Computed values

hydroxylated m-ZrO2(-111) [4.5 bridging OH nm⁻², 1.5 OH nm⁻² → Cl], cell area 1.33 nm²; r2SCAN+rVV10 (remark: from a provisional projection); average ICOHP of the Cl-Zr bonds for added Cl coordinated to 1 Zr -3.20 eV; average covalent bond order ICOBI between Cl and Zr for newly added Cl bonded to 1 Zr 0.51